Calculations on Pb₃Li₈ (C2/m) with OFR2 (remark: doubtful: it includes the strain energy of another functional's geometry) yield an enthalpy of formation of -0.36 eV/atom. With TM, we obtain for Al₈CuPt₃ (C2/m) a DOS within ~0.4 eV of EF of 0.371 states/eV per atom. With DFT (PBEsol), we obtain for B4PAs2Sb (Cm) an aggregate compressional wave velocity VP of 7.620 km s⁻¹, an isotropic aggregate VS of 4.865 km s⁻¹ and a Debye characteristic temperature from elastic data of 660.7 K. Calculations on a neutral Sn monovacancy (V(Sn)) (next to 2 Si and 2 Sn) in ordered Si₀.₅Ge₀.₁₂₅Sn₀.₃₇₅ (Cmm2) (32-atom cell, from the pure elements) with mBEEF (remark: doubtful: it includes the strain energy of another functional's geometry) yield a formation energy of 2.39 eV. With MS-PBEl, we obtain for the (010) facet of HgCu₂SiSSe₃ (Cm) (12.0 Å film) an ionization energy of 5.35 eV. With SevenNet-l3i5 (machine-learned potential), we obtain for neutral vanadium on the Hf site in VZrHfS₆ (R3) (36-atom cell, from the pure elements) (remark: doubtful: it includes the strain energy of another functional's geometry) a formation energy of 2.42 eV. Calculations on Hf replacing Ta (Hf(Ta)) (site 1 of 2) in Nb₈Ta₃ (C2/m) (11.1% Hf) with HSE06 hybrid DFT yield a DOS within ~0.4 eV of EF of 1.106 states/eV per atom. Calculations on the (112̄0) facet of CuMgP (P6₃mc) (3.9 Å film) with HSE06 hybrid DFT yield an ionization energy of 4.46 eV. Calculations on the (001) surface of TiVO4 (Pmma) (9.4 Å film) with DFT-LDA yield a DOS within ~0.2 eV of EF of 0.455 states/eV per atom, a spin polarisation near the Fermi level of 91.57 % and a largest single-site spin moment (m_max) of 0.938 μ_B. With HSE06 hybrid DFT, we obtain for the (110) surface of Ru2AlSi (P4/mmm) (6.2 Å film) (remark: doubtful: it includes the strain energy of another functional's geometry) a γ_surf of 2.38 J m-2. Calculations on Fe4OF7 (Imm2) with r2SCAN meta-GGA (remark: doubtful) yield a largest single-site spin moment (m_max) of 3.811 μ_B. With HSE03, we obtain for Nb replacing Co (Nb(Co)) in L12 Co₃V (1 in 24) a DOS within ~0.4 eV of EF of 0.441 states/eV per atom.